First-principles data

Within r2SCAN meta-GGA, Au2Ga2Sn in P-3m1, trigonal is found to have a lattice constant a of 4.282 Å, a lattice constant c of 6.596 Å, a density of 10.34 g/cm³ and a mean distance to the nearest neighbour of 2.667 Å. LaZn2GaGe in Imm2, orthorhombic was studied in rSCAN (remark: doubtful: it includes the strain energy of another functional's geometry), where its energy of formation equals -0.53 eV per atom. W2TiCuAl8 in P312, trigonal was studied in DFT (PBEsol), where its volume equals 15.0 Å³ per atom. MgAs2 in I4_122, tetragonal (1 GPa) was studied in PET-MAD-S 1.6 (machine-learned potential), where its volume equals 23.8 Å³ per atom.